Simulation summary

At the GGA-PBEsol level, FeOsBaO₆ (P312) (remark: doubtful; without LO-TO splitting) shows a highest Γ-point phonon frequency of 690 1/cm.

At the HSE level, the (010) face of NbBiO₄ (C2/c) (5.6 Å film) shows a theoretical electronic band gap of 4.14 eV. Experiment gives bulk NbBiO4 (phase not stated) a band gap of 2.6 eV.

According to r2SCAN+D3(BJ), Sn₂HfS₃Se₃ (R3) has a me* of 0.50 m0.

At the GGA-PBEsol level, Au_Nb[0] in AuNbTi (P4/nmm) (24-atom cell, from the pure elements) shows a formation energy of -0.32 eV.